{"compound": "Cs2ZnF5", "space_group": "P4/mmm, No. 123", "system": "under biaxial strain of -2% in the (001) plane", "method": "r²SCAN+SOC", "remark": "doubtful: the average over energy may be far from the value at the Fermi level itself, and can even change the other way", "DOS within ~0.2 eV of EF [states/eV per atom]": 0.852}
{"compound": "Ba2Zn2SiSn", "space_group": "P-6m2, No. 187", "method": "MACE-MPA-0 (machine-learned potential)", "lowest optical phonon frequency at Γ (imaginary shown as negative) [cm^-1]": 57.17}
{"compound": "ThTlInF6", "space_group": "P-6", "method": "DFT-HSE06", "remark": "without LO-TO splitting", "maximum zone-center phonon frequency (no LO-TO splitting) [cm^-1]": 443}
{"compound": "Hf3TaSe6Te2", "space_group": "P2/m, No. 10", "method": "rev-vdW-DF2", "calculated bandgap [eV]": 0.0}
{"compound": "Zn2Ni3In", "space_group": "R-3m, No. 166", "method": "PET-OMat-S (machine-learned potential)", "heat of formation [eV atom⁻¹]": 0.0}
{"compound": "W3VSi2C6", "space_group": "P3m1, No. 156", "system": "at p = 5 GPa", "method": "DFT-HSE06", "DOS within ~0.4 eV of EF [states/eV per atom]": 0.346}
{"compound": "CN", "space_group": "Pnnm, No. 58", "system": "under biaxial strain of -1.5% in the (010) plane", "method": "DFT-PBEsol", "lowest optical phonon frequency at Γ (imaginary shown as negative) [cm^-1]": 317.0}
{"compound": "HfSnS2Te2", "space_group": "P-3m1", "method": "vdW-DF3-opt1", "heat of formation [eV atom⁻¹]": -0.7}